{"compound": "MgZn₅S₃Se₃", "space_group": "Cm, no. 8", "system": "Au_Zn center (site 4 of 5), 1 in every 15 substituted", "method": "DFT-HSE06", "substitution energy [eV]": 3.01}
{"compound": "FeCr₂Te₄", "space_group": "C2/m, no. 12", "system": "Bi_Te center (5-fold site), 1 in every 16 substituted", "method": "mBEEF", "remark": "doubtful: it includes the strain energy of another functional's geometry", "substitution energy [eV]": 0.92}
{"compound": "Sr₃Al₂Si₂", "space_group": "C2/m, no. 12", "system": "Sn_Al center, 1 in every 10 substituted", "method": "DFT-HSE06", "substitution energy [eV]": -0.11}
{"compound": "LaPdCd", "space_group": "P31m, no. 157", "system": "Li_Pd center (next to 3 Cd and 6 La), 1 in every 9 substituted", "method": "r2SCAN+SOC", "remark": "doubtful: it includes the strain energy of another functional's geometry", "substitution energy [eV]": 1.88}
{"compound": "Mn₂Ni₉Sb", "space_group": "P4/mmm, no. 123", "system": "Pb_Sb center, 1 in every 4 substituted", "method": "DFT-r2SCAN", "remark": "doubtful", "substitution energy [eV]": 1.25}
{"compound": "δ3-molybdenum mononitride", "system": "La_Mo center (site 1 of 2), 1 in every 16 substituted", "method": "rev-vdW-DF2", "remark": "doubtful: it includes the strain energy of another functional's geometry", "substitution energy [eV]": 2.53}
{"compound": "2H-WSe2", "space_group": "P63/mmc", "system": "Ni substituting for W, 1 in 18", "method": "rVV10", "remark": "doubtful", "substitution energy [eV]": 3.19}
{"compound": "TiRh₃", "space_group": "Pm3̄m, no. 221", "system": "Pt_Ti center, 1 in every 8 substituted", "method": "DFT-r2SCAN", "substitution energy [eV]": 2.71}
{"compound": "W2IrCo", "space_group": "P4/mmm", "system": "Cu substituting for Co, 1 in 8", "method": "DFT-r2SCAN", "substitution energy [eV]": 0.53}
{"compound": "MgYRh", "space_group": "Pnma, no. 62", "system": "Ag_Mg center, 1 in every 8 substituted", "method": "mBEEF", "remark": "doubtful: it includes the strain energy of another functional's geometry", "substitution energy [eV]": 0.28}
{"compound": "manganese ditelluride", "space_group": "P3̄m1, no. 164", "system": "Ga_Mn center, 1 in every 9 substituted", "method": "MS-B86bl", "remark": "doubtful: it includes the strain energy of another functional's geometry", "substitution energy [eV]": 0.91}
{"compound": "MgY4Rh5", "space_group": "P4/mmm", "system": "Hf substituting for Y (14-fold site), 1 in 16", "method": "PET-OMat-S (machine-learned potential)", "substitution energy [eV]": -0.35}